Simulation summary

1. WAl5 (R-3c): EAM (force field) mean atomic volume 16.9 Å³ per atom
2. K3Rh3Te5Se (Cm): DFT (PBEsol) mean atomic volume 26.5 Å³ per atom
3. CdHg3Se2STe (Cm): HSE12+SOC mean atomic volume 29.4 Å³ per atom
4. K2Ca2AsP (P-4m2): DFT (PBEsol) mean atomic volume 31.0 Å³ per atom
5. Ba2PbF6 (Immm): MS0 mean atomic volume 19.0 Å³ per atom
6. La2PtCu (Amm2), ε_biax = -1.2% in the (100) plane: DFT (r2SCAN) mean atomic volume 25.1 Å³ per atom
7. LaCo2Si (R-3m): HISS mean atomic volume 16.6 Å³ per atom
8. SnGe3O4 (R3): DFT (r2SCAN) mean atomic volume 15.4 Å³ per atom